## Nb4Rh (R-3m)
HSE12s results
theoretical Eg: 0.00 eV